Computed values

With PET-OMat-S (machine-learned potential), we obtain for the Sn(P) defect in CuPS₃ (P4₂/mnm, tetragonal) (site fraction 1/8) a substitution energy E_sub of 0.1 eV. Calculations on the Cu(Ir) defect in MgTaIrZn (F4̄3m, cubic) (site fraction 1/8) with r2SCAN+SOC yield a substitution energy E_sub of 2.4 eV. Calculations on YRhPdIn (F4̄3m, cubic) with PET-OMat-S (machine-learned potential) (remark: without LO-TO splitting) yield a highest phonon wavenumber at q = 0 (without LO–TO splitting) of 172 cm⁻¹. With r2SCAN meta-GGA, we obtain for the (101̄0) surface of Ag₅Cu₄ (P3̄m1, trigonal) (t_film = 9.6 Å) a work function Φ of 4.3 eV. With DFT (PBEsol), we obtain for the neutral Vac(Sn) defect (next to 4 C) in ordered Sn₀.₇₅Si₀.₇₅Ge₀.₅C (Cm, monoclinic) (calculated in a cell of 36 atoms) (remark: doubtful: the cell isn't fully relaxed) a DOS near E_F (about ±0.4 eV) of 0.230 states/eV per atom. Calculations on the Sr(Rb) defect in Rb₂VCl₄Br₂ (I4/mmm, tetragonal) (site fraction 1/8) with MACE-MPA-0 (machine-learned potential) yield a substitution energy E_sub of -2.5 eV. With MGGAC, we obtain for C substituting for Se in zinc-blende ZnSe (F-43m) (25% C) a calculated max. energy gap near E_F of 2.608 eV and a calculated gap between the highest occupied and lowest unoccupied levels of 0.000 eV. In experiments on undoped ZnSe (F-43m), the band gap is 2.7 eV (bulk). With DFT (PBEsol), we obtain for the (101̄1) surface of diyttrium triselenide (Y₂Se₃) (R3̄c, rhombohedral) (t_film = 5.9 Å) an IP of 5.2 eV. With PET-OMat-S (machine-learned potential), we obtain for zirconium monogermanide (ZrGe) (Pnma, orthorhombic) a volume of 19 Å3/atom. With r2SCAN meta-GGA, we obtain for the neutral Vac(Cs) defect in CsCuS (Cmcm, orthorhombic) (calculated in a cell of 36 atoms) (remark: doubtful) a M_tot per cell of 1 μ_B. Calculations on the Co(In) defect in chalcopyrite copper indium selenide (site fraction 1/10) with EV93 yield a M_tot per cell of 2.003 μ_B and a maximum local spin moment of 2.132 μ_B. Calculations on the (10-10) surface of La3IrPd2Sn3 (P-62m) (6.5 Å film) with r2SCAN meta-GGA yield a nearest-neighbor distance averaged over all atoms of 2.848 Å, a slab thickness between the outermost nuclei of 5.150 Å and a smallest interatomic separation of 2.727 Å. With HSE06 hybrid DFT, we obtain for the S(O) defect in CaZrTeO₆ (P312, trigonal) (site fraction 1/18) a substitution energy E_sub of 2.9 eV. Calculations on Mg₂Pt₉Ag (P4/mmm, tetragonal) with DFT (PBEsol) yield a DOS near E_F (about ±0.4 eV) of 0.758 states/eV per atom. With HSE06 hybrid DFT, we obtain for a (010) film of TiW2NbO8 (about 10 Å thick (on the ordered crystal's own axes)) a work function Φ of 4.9 eV. With DFT (PBEsol), we obtain for the (101̄1) surface of titanium (Ti) (P6/mmm, hexagonal) (t_film = 20.5 Å) a work function Φ of 4.1 eV. Measurements on Ti (P63/mmc) find a work function of 4.14 eV (mean of literature values, contact potential). With r2SCANh, we obtain for the Ge(Sb) defect (site 3 of 4) in Na₃InSb₂ (P2₁/c, monoclinic) (site fraction 1/16) (remark: doubtful: the cell isn't fully relaxed) a calculated max. energy gap near E_F of 0.390 eV, a M_tot per cell of 1 μ_B and a maximum local spin moment of 0.321 μ_B. With OFR2, we obtain for the neutral Mgᵢ defect in D019 Mg₃Y (P6₃/mmc, hexagonal) (Y-rich case, periodic cell with 24 atoms) (remark: doubtful: it includes the strain energy of another functional's geometry) a ΔE_f of 1.5 eV. With SG4, we obtain for the (010) surface of Pd₂B (Pnnm, orthorhombic) (t_film = 5.1 Å) a work function Φ of 4.6 eV. Calculations on the neutral Vac(F) defect (4-fold site) in cesium strontium trifluoride (CsSrF₃) (P4/mbm, tetragonal) (relative to the pure elements, supercell of 40 atoms) with SevenNet-0 (machine-learned potential) yield a ΔE_f of 4.1 eV. Calculations on the (11-20) surface of BaRh2In (R-3m) (4.6 Å film) with DFT (PBEsol) yield a calculated E_gap of 0.0 eV. With r2SCAN meta-GGA, we obtain for Sr3Zn6Al3SiGe2 (C2) a formation energy per atom of -0.4 eV per atom. Calculations on the (10-10) surface of Rh2In2Sn (P-3m1) (11.5 Å film) with HSE06 hybrid DFT yield a work function Φ of 4.4 eV. With HSE06 hybrid DFT, we obtain for the (110) surface of Co5Ga4Al (P4/mmm) (6.0 Å film) a DOS near E_F (about ±0.2 eV) of 0.411 states/eV per atom.